## rock-salt scandium antimonide, +2% uniaxial strain along [001], other dimensions held
DFT-LDA results
lowest Γ-point phonon frequency excluding acoustic modes (imaginary reported as negative): 202.7 cm^-1

## Al3AsGa3P5 (Pmm2), +1% uniaxial strain along [100]
HSE06@PBE results
computed minimum vertical band gap: 2.232 eV